First-principles data

r2SCAN predicts that PtRh₂Ti₃ (P4/mmm) has an average Ti Bader charge of 1.41 e, an average Rh Bader charge of -1.41 e and an average Pt Bader charge of -1.42 e.
r2SCAN+rVV10 gives IrSHSe (P3m1) a principal component of the electric field gradient at the sulfur site of 9.75 ×10²¹ V/m², a sulfur electric field gradient (EFG) asymmetry parameter of 0.00, a magnitude of the S quadrupole coupling constant of 16.4 MHz and a max. NQR freq. (S) of 8.18 MHz.
r2SCAN+U gives WRb₃I₂F₆ (C2/m) an E_above_hull of 76 meV atom⁻¹ and a crystal density of 3.42 g/cm³.
r2SCAN+rVV10 predicts that AuCsBr₂F (I4/mmm) has a computed smallest direct gap of 0.20 eV and a computed band-gap energy (incl. SOC) of 0.13 eV.